DFT results

Compound & Case & Method & Remark & Result \\
\hline
hexagonal MgB$_2$ & - & r2SCAN & - & density of states within about 0.2 eV of the Fermi level 0.217 states/eV per atom; mean Fermi velocity 8.825 10⁵ m/s \\
PtCoO$_2$ delafossite & (0001) plane strained biaxially by +1.2% & v2-sregTM & doubtful: the average over energy may be far from the value at the Fermi level itself, and can even change the other way & density of states within about 0.2 eV of the Fermi level 0.119 states/eV per atom \\